| Formula | Symmetry | Theory | Calculated band gap [eV] |
|---|---|---|---|
| Cd2RbCsSb2 | C2/m | DFT-HSE06 | 0.78 |